Calculated properties

DFT (r2SCAN) gives VAu3 (Pm-3m) a density of 15.58 g/cc, a mean nearest-neighbor separation of 2.892 angstrom, a unit-cell parameter a of 4.090 angstrom and an avg. NN distance at the Au site (12 neighbors) of 2.892 angstrom.
r2SCAN+rVV10 gives Ge2Al2S5 (P-3m1) a density of 3.531 g/cc, a mean nearest-neighbor separation of 2.500 angstrom, a unit-cell parameter a of 3.601 angstrom, a length of lattice vector c of 15.05 angstrom and an avg. NN distance at the Al site (3 neighbors) of 2.335 angstrom.
DFT (r2SCAN) gives B2 PdAl (Pm-3m) ((001)-plane biaxial strain: -0.8%) (remark: doubtful: the k-mesh, or the interpolation on it, may be too coarse) a density of 7.813 g/cc, a mean nearest-neighbor separation of 2.641 angstrom, a shortest Al–X distance (X in the first shell) of 2.641 angstrom, a longest Al bond length in the first coordination shell of 2.641 angstrom and an ε_zz (z normal to the (001) plane) of 1.389 %. Experiment gives unstrained PdAl (cubic, Pm-3m) a density of 7.812 g/cm³ (phase stable above 1128 K, X-ray).
DFT (r2SCAN) predicts that Cd5Be2STe6 (Cm) has a density of 5.505 g/cc, a mean nearest-neighbor separation of 2.537 angstrom, a unit-cell parameter a of 14.41 angstrom, a lattice constant b of 4.363 angstrom, a length of lattice vector c of 13.28 angstrom and a conventional unit cell angle β of 95.67 deg.
DFT (r2SCAN) predicts that Rh6CoPt (Cmmm) has a density of 13.20 g/cc, a mean nearest-neighbor separation of 2.659 angstrom, a unit-cell parameter a of 5.386 angstrom, a lattice constant b of 7.556 angstrom, a length of lattice vector c of 5.387 angstrom and an avg. NN distance at the Co site (12 neighbors) of 2.677 angstrom.
DFT (r2SCAN) gives ruthenium trioxide (R-3c) a density of 5.662 g/cc, a mean nearest-neighbor separation of 1.879 angstrom, a unit-cell parameter a of 4.849 angstrom, a length of lattice vector c of 12.88 angstrom and an avg. NN distance at the Ru site (6 neighbors) of 1.879 angstrom.
r2SCAN+rVV10 gives MoGeO2 (P3m1) a density of 6.910 g/cc, a mean nearest-neighbor separation of 2.020 angstrom, a unit-cell parameter a of 2.799 angstrom, a length of lattice vector c of 7.105 angstrom and an average Ge-site bond length (first coordination sphere) of 1.968 angstrom.
DFT (PBEsol) gives ScNbMnFe (F-43m) a density of 7.325 g/cc, a mean nearest-neighbor separation of 2.636 angstrom, a unit-cell parameter a of 6.086 angstrom and an avg. NN distance at the Sc site (8 neighbors) of 2.636 angstrom.
DFT (PBEsol) gives Nb3Mn2Pd (P4/mmm) a density of 9.362 g/cc, a mean nearest-neighbor separation of 2.637 angstrom, a unit-cell parameter a of 2.944 angstrom, a length of lattice vector c of 10.13 angstrom and an average Nb-site bond length (first coordination sphere) of 2.803 angstrom.
DFT (PBEsol) predicts that Lu3O (P6_3/mcm) has a density of 10.83 g/cc, a mean nearest-neighbor separation of 2.344 angstrom, a unit-cell parameter a of 5.915 angstrom, a length of lattice vector c of 5.472 angstrom and an avg. NN distance at the Lu site (2 neighbors) of 2.344 angstrom.
r2SCAN+rVV10 predicts that PbSi2C2 (R3m) has a density of 6.306 g/cc, a mean nearest-neighbor separation of 1.970 angstrom, a unit-cell parameter a of 3.208 angstrom, a length of lattice vector c of 50.94 angstrom and an average Pb-site bond length (first coordination sphere) of 2.259 angstrom.
DFT (r2SCAN) predicts that Mn6PtAl (Pm-3) has a density of 7.537 g/cc, a mean nearest-neighbor separation of 2.540 angstrom, a unit-cell parameter a of 4.954 angstrom and an avg. NN distance at the Mn site (14 neighbors) of 2.878 angstrom.